| crystal | space group | theory | result |
|---|---|---|---|
| Ba<sub>3</sub>LaZr<sub>2</sub>Ti<sub>2</sub>N<sub>8</sub> | Cm | r2SCAN+rVV10 | least plasma energy over polarisations 1.93 eV; ratio of the second-greatest to the greatest of the three principal plasma energies 0.99; share of sunlight that a flat surface absorbs 76 %; transmittance of daylight through a film 10 nm thick 76 %; plasmonic quality −ε1/ε2 at 1550 nm 0.98; reflectance at 1550 nm 48 % |
| Ca<sub>2</sub>MgZn | Fm-3m | r2SCAN meta-GGA | volume 27.6 Å³ per atom |